Computed values

compound  symmetry  system  functional  remark  result
MnP-type NiSi  No. 62  germanium dopant on a silicon site, 6.25% Ge-doped  DFT-PBEsol  -  mean density of states in a window of roughly ±0.4 eV centred on E<sub>F</sub> 0.270 states/eV per atom
Fe<sub>3</sub>Mn  No. 123  -  DFT-r2SCAN  -  mean density of states in a window of roughly ±0.4 eV centred on E<sub>F</sub> 0.617 states/eV per atom; spin polarisation of the electronic states near the Fermi level 24.62 %; maximum spin magnetic moment on a single atom 2.632 Bohr magnetons
Cr<sub>2</sub>N<sub>3</sub>Zr  No. 69  neutral carbon interstitial defect, 24 atoms/cell  DFT-PBEsol  -  mean density of states in a window of roughly ±0.4 eV centred on E<sub>F</sub> 0.430 states/eV per atom; spin polarisation of the electronic states near the Fermi level -4.94 %; total magnetization of the cell 1.598 Bohr magnetons; maximum spin magnetic moment on a single atom 1.991 Bohr magnetons
GeNi<sub>6</sub>Si<sub>5</sub>  No. 6  -  DFT-r2SCAN  -  mean density of states in a window of roughly ±0.4 eV centred on E<sub>F</sub> 0.274 states/eV per atom
CSi  No. 8  gallium dopant on a silicon site (site 5 of 5), 1-in-15 replacement  GFN1-xTB (tight binding)  doubtful: this method may have relaxed the cell to another structure than the given one  mean density of states in a window of roughly ±0.4 eV centred on E<sub>F</sub> 0.145 states/eV per atom
AlHfPd  No. 216  silver dopant on a palladium site, 25% Ag-doped  SCAN  doubtful  mean density of states in a window of roughly ±0.4 eV centred on E<sub>F</sub> 0.938 states/eV per atom
alpha-Zr  P63/mmc  (11-20) surface, 4.8 Å film  r2SCAN+rVV10  -  mean density of states in a window of roughly ±0.4 eV centred on E<sub>F</sub> 1.439 states/eV per atom
AuSb<sub>2</sub>  No. 205  -  SCAN  -  mean density of states in a window of roughly ±0.4 eV centred on E<sub>F</sub> 0.403 states/eV per atom
Al<sub>5</sub>Ta<sub>3</sub>  No. 47  tin dopant on an aluminum site (site 1 of 4), 20% Sn-doped  DFT-PBE  -  mean density of states in a window of roughly ±0.4 eV centred on E<sub>F</sub> 0.581 states/eV per atom
Ca3Hg3AsP2  P-62m  -  PBE+D3(BJ)  -  mean density of states in a window of roughly ±0.4 eV centred on E<sub>F</sub> 0.396 states/eV per atom
NbWS2Se2  P3m1  -  r2SCAN+rVV10  doubtful  mean density of states in a window of roughly ±0.4 eV centred on E<sub>F</sub> 0.369 states/eV per atom
CGe<sub>4</sub>Sn  No. 156  neutral carbon-site vacancy, 24 atoms/cell  optB86b-vdW  -  mean density of states in a window of roughly ±0.4 eV centred on E<sub>F</sub> 0.316 states/eV per atom
Ta2WMoS8  P1  Cl substituting for S (site 2 of 8), 1 in 16  r2SCAN+D3(BJ)  -  mean density of states in a window of roughly ±0.4 eV centred on E<sub>F</sub> 0.308 states/eV per atom
theta-CuGa2  P4/mmm  Pt substituting for Cu, under -0.75% of biaxial strain in the (001) plane, 25% Pt  DFT (LDA)  -  mean density of states in a window of roughly ±0.4 eV centred on E<sub>F</sub> 0.267 states/eV per atom
HfTiMo2Si4  C2/m  -  DFT-r2SCAN  -  mean density of states in a window of roughly ±0.4 eV centred on E<sub>F</sub> 0.325 states/eV per atom
IrO<sub>8</sub>Ru<sub>3</sub>  No. 148  -  DFT-PBE  doubtful: the average over energy may be far from the value at the Fermi level itself, and can even change the other way  mean density of states in a window of roughly ±0.4 eV centred on E<sub>F</sub> 0.510 states/eV per atom
MoN<sub>2</sub>Nb  No. 194  neutral niobium on the molybdenum site, 32 atoms/cell  PW91  -  mean density of states in a window of roughly ±0.4 eV centred on E<sub>F</sub> 0.299 states/eV per atom
Be<sub>3</sub>Ni  No. 139  neutral hydrogen interstitial defect, 36 atoms/cell  DFT-PBEsol  -  mean density of states in a window of roughly ±0.4 eV centred on E<sub>F</sub> 0.240 states/eV per atom
GePdPt  No. 1  indium dopant on a germanium site (site 1 of 3), 1-in-9 replacement  DFT-PBEsol  -  mean density of states in a window of roughly ±0.4 eV centred on E<sub>F</sub> 0.263 states/eV per atom
Pt  R-3m  neutral Pt interstitial, under +2.4% of biaxial strain in the (111) plane, 27-atom cell  DFT (LDA)  -  mean density of states in a window of roughly ±0.4 eV centred on E<sub>F</sub> 1.346 states/eV per atom
MoNTa  No. 129  phosphorus dopant on a nitrogen site, 1-in-8 replacement  DFT (LDA)  -  mean density of states in a window of roughly ±0.4 eV centred on E<sub>F</sub> 0.283 states/eV per atom
CGe<sub>3</sub>Si<sub>4</sub>  No. 38  neutral carbon on the silicon site (next to 4 Ge), 32 atoms/cell  DFT-PBEsol  -  mean density of states in a window of roughly ±0.4 eV centred on E<sub>F</sub> 0.126 states/eV per atom
Al<sub>2</sub>C<sub>4</sub>Nb<sub>3</sub>Ti<sub>3</sub>  No. 164  -  DFT-PBEsol  -  mean density of states in a window of roughly ±0.4 eV centred on E<sub>F</sub> 0.315 states/eV per atom
ClK<sub>4</sub>P  No. 166  -  DFT-r2SCAN  doubtful  mean density of states in a window of roughly ±0.4 eV centred on E<sub>F</sub> 0.109 states/eV per atom
AsIn<sub>3</sub>P<sub>2</sub>  No. 139  lead dopant on an indium site (next to 4 As and 2 P), 16.7% Pb-doped  WC  -  mean density of states in a window of roughly ±0.4 eV centred on E<sub>F</sub> 0.497 states/eV per atom
B2 AlIr  -  neutral aluminum on the iridium site, 32 atoms/cell  DFT-PBE  doubtful  mean density of states in a window of roughly ±0.4 eV centred on E<sub>F</sub> 0.255 states/eV per atom
Sn2Si6C7Ge  P3m1  neutral C vacancy (site 7 of 7), 48-atom cell  DFT-r2SCAN  -  mean density of states in a window of roughly ±0.4 eV centred on E<sub>F</sub> 0.170 states/eV per atom
Ti2AgIn  P4mm  neutral Ag-on-In antisite, 32-atom cell  r2SCAN+SOC  -  mean density of states in a window of roughly ±0.4 eV centred on E<sub>F</sub> 0.764 states/eV per atom
Si<sub>4</sub>TaTi<sub>3</sub>  No. 47  -  DFT-PBE  -  mean density of states in a window of roughly ±0.4 eV centred on E<sub>F</sub> 0.598 states/eV per atom
α-Sn  Fd-3m  P substituting for Sn, 1 in 32  DFT (LDA)  doubtful  mean density of states in a window of roughly ±0.4 eV centred on E<sub>F</sub> 0.132 states/eV per atom
ordered Sn<sub>0.4</sub>Ge<sub>0.6</sub>  No. 8  -  optB88-vdW  -  mean density of states in a window of roughly ±0.4 eV centred on E<sub>F</sub> 0.078 states/eV per atom
Ta2NbC2Si  I4mm  -  DFT-PBE  -  mean density of states in a window of roughly ±0.4 eV centred on E<sub>F</sub> 0.331 states/eV per atom